Formula & Space group & Theory & Minimum optical phonon frequency ω_min at the Γ point (imaginary modes negative) [cm⁻¹] \\
\hline
KGaGeO4 & I-4 & MACE-MPA-0 (machine-learned potential) & 102.0 \\
Zn3SiSe2F6 & P-3m1 & SevenNet-l3i5+D3(BJ) (machine-learned potential) & -97.40 \\